First-principles data

r2SCAN+rVV10 gives amorphous Ga₂₃Te₇Se₇₀ (remark: a learned potential made the glass; its conductivities tend to be high) a Cahill-Pohl minimum thermal conductivity at 300 K of 0.31 W/mK, a Cahill–Pohl κ_min in the high-temperature limit of 0.31 W/mK, a longitudinal elastic wave speed of 2.49 km s⁻¹ and a S-wave velocity of 1.39 km s⁻¹.
r2SCAN+rVV10 gives amorphous 56.1SiO₂·25.9Al₂O₃·18B₂O₃ (remark: a learned potential made the glass; the cells have voids) a longitudinal elastic wave speed of 5.77 km s⁻¹ and a S-wave velocity of 3.35 km s⁻¹.
DFT (r2SCAN) predicts that amorphous 63ZrO₂·37ZnO (remark: a learned potential made the glass) has a zero-frequency dielectric constant of 20.437.
r2SCAN+rVV10 gives amorphous 86SnO₂·7.5In₂O₃·6.5SiO₂ (remark: a learned potential made the glass) a Cahill-Pohl minimum thermal conductivity at 300 K of 0.93 W/mK, a Cahill–Pohl κ_min in the high-temperature limit of 1.0 W/mK, a longitudinal elastic wave speed of 5.08 km s⁻¹ and a S-wave velocity of 2.60 km s⁻¹.
r2SCAN+rVV10 predicts that amorphous 71.8SiO₂·17.6B₂O₃·10.6ZrO₂ (remark: a learned potential made the glass) has an average Born effective charge of B of 2.28 e, an average Born effective charge of O of -1.66 e, an average Born effective charge of Si of 3.32 e and an average Born effective charge of Zr of 4.08 e.
r2SCAN+rVV10 predicts that amorphous Zr₀.₃₄La₀.₃₁Mg₀.₂₄Hf₀.₁₁O₁.₃₃₂N₀.₁₈₂ (remark: a learned potential made the glass) has a Cahill-Pohl minimum thermal conductivity at 300 K of 0.92 W/mK, a Cahill–Pohl κ_min in the high-temperature limit of 1.0 W/mK, a longitudinal elastic wave speed of 5.26 km s⁻¹ and a S-wave velocity of 2.73 km s⁻¹.
r2SCAN+rVV10 gives amorphous Hf₀.₇La₀.₃O₁.₁₀₅N₀.₄₉₇ (remark: a learned potential made the glass) an average Born effective charge of Hf of 4.68 e, an average Born effective charge of La of 4.29 e, an average Born effective charge of N of -3.22 e and an average Born effective charge of O of -2.67 e.
r2SCAN+rVV10 predicts that amorphous 24.7Ga₂O₃·38.7ZnO·28SnO₂·8.7Al₂O₃ (remark: a learned potential made the glass; this method failed its lab check; its conductivities tend to be low) has a harmonic Allen-Feldman heat conductivity at 300 K of 0.793 W/mK and a thermal diffusivity α at 300 K of 0.313 mm²/s.